First-principles data

Calculations on a nearest-neighbor S_Si–N_i pair in diamond cubic Si (charge 0, spin 1/2, about Cs symmetry, nucleus: S with 3 Si at 2.30 to 2.34 Å, part of the defect, 2.34 Å from the atom with the most spin) with PBEsol on HSE06 geometries (remark: the cell is far too small for this state) yield a quadrupole coupling eQVzz/h of ³³S of 23.9 MHz and a net spin on the atom (in its Voronoi cell) of 0.037 electrons. With DD-PBE0 on HSE06 geometries, we obtain for a nearest-neighbor S_O–W_Hf pair in m-HfO2 (charge -1, spin 3/2, on the O site with 3 Hf at a mean 2.08 Å, about C1 symmetry, nucleus: S with 1 W at 2.29 Å and 2 Hf at 2.40 to 2.49 Å, part of the defect, 2.29 Å from the atom with the most spin) a quadrupole coupling eQVzz/h of ³³S of -4.50 MHz and a net spin on the atom (in its Voronoi cell) of 0.082 electrons. Calculations on a nearest-neighbor S_P–V_Ga pair in zinc-blende GaP (F-43m) (charge -1, spin 1/2, about Cs symmetry, nucleus: S with 3 Ga at 2.34 to 2.35 Å, part of the defect, 3.77 Å from the atom with the most spin) with PBEsol on HSE06 geometries yield a quadrupole coupling eQVzz/h of ³³S of 17.8 MHz and a net spin on the atom (in its Voronoi cell) of 0.006 electrons.